crystal  method  remark  result
Fm3̄m MgO(100) with a P6₃/mmc Ti₂GaN(0001) overlayer  r2SCAN+rVV10  -  shortest distance across 2.43 Å; interface dipole 2.71 eV
F4̄3m ZnS(110) with an Im3̄m Mo(110) overlayer  r2SCAN+rVV10  this method failed a lab check: work of separation  work of separation 2.19 J/m²
In0.375Ga0.625As/In0.4375Al0.5625As0.5P0.5 on In0.375Ga0.625As(001)  HSE06 + SOC  -  hole barrier from the first layer into the second 0.470 eV; calculated first layer's gap 0.743 eV
Pm3̄m SrTiO₃(100) with an I4/mcm W₂B(001) overlayer  r2SCAN+rVV10  -  shortest distance across 2.02 Å; interface dipole 0.531 eV